First-principles data

DFT-r2SCAN run on Cu8Cd3AlSn3MoSe12S4 (Pm) finished: ρ_calc = 5.40 g/cm³, cohesion energy = 3.43 eV/atom